Simulation summary

An O atom (bonded to 2 In and 2 Zn; 3.44 Å from the defect) at interstitial H (charge +1; as a hydroxyl; nearest metals Ga at 2.4 Å, Ga at 2.5 Å, Ga at 2.5 Å, Ga at 2.6 Å and Zn at 2.8 Å) in low-density amorphous structure of InGaZnO4 at 5.24 grams per cubic centimetre was studied in DFT (r2SCAN) (remark: not checked against measurements; a learned potential made the glass; without the cell's charged background, about 0.2 eV higher per unit of positive charge; with the core hole its sign may differ), where its initial-state ΔBE(O 1s) vs. the O mean in the defect-free film equals 0.26 eV and its initial-state O 1s core-level binding energy shift relative to the same atom in the defect-free structure equals 0.13 eV.

An O atom (bonded to 3 Ga; 3.63 Å from the defect) at an O vacancy (charge 0; the missing O was bonded to 3 Ga; nearest metals Ga at 1.7 Å, Ga at 1.9 Å, Ga at 3.1 Å, Ga at 3.2 Å and Ga at 3.7 Å) in amorphous Ga2O3 was studied in DFT (r2SCAN) (remark: not checked against measurements; a learned potential made the glass; includes a lasting rearrangement of the glass; with the core hole its sign may differ), where its initial-state ΔBE(O 1s) vs. the O mean in the defect-free film equals 0.52 eV and its initial-state O 1s core-level binding energy shift relative to the same atom in the defect-free structure equals -0.09 eV.

An O atom (bonded to 2 In and 2 Zn; 2.38 Å from the defect) at an O vacancy (charge 0; the missing O was bonded to 2 In and 2 Zn; nearest metals Zn at 1.6 Å, In at 1.7 Å, In at 2.4 Å, Zn at 2.4 Å and Zn at 3.7 Å) in a-InGaZnO (In:Ga:Zn = 2:1:3) was studied in DFT (r2SCAN) (remark: not checked against measurements; a learned potential made the glass; with the core hole its sign may differ), where its initial-state ΔBE(O 1s) vs. the O mean in the defect-free film equals 0.21 eV and its initial-state O 1s core-level binding energy shift relative to the same atom in the defect-free structure equals 0.26 eV.

Within DFT (r2SCAN), an O atom (bonded to 1 In and 3 Zn; 2.79 Å from the defect) at an O vacancy holding one H (charge -1; as H on metal; the missing O was bonded to 1 In, 1 Ga and 2 Zn; nearest metals Zn at 1.9 Å, Ga at 1.9 Å, In at 2.2 Å, Zn at 2.3 Å and Zn at 3.4 Å) in a-InGaZnO (In:Ga:Zn = 5:1:6) (remark: not checked against measurements; a learned potential made the glass; it may ionize in a larger cell; metals trap two of the electrons, and in HSE06 such forms are almost never as stable as charge +1; without the cell's charged background, about 0.2 eV higher per unit of positive charge; with the core hole its sign may differ) is found to have an initial-state ΔBE(O 1s) vs. the O mean in the defect-free film of 0.12 eV and an initial-state O 1s core-level binding energy shift relative to the same atom in the defect-free structure of 0.13 eV.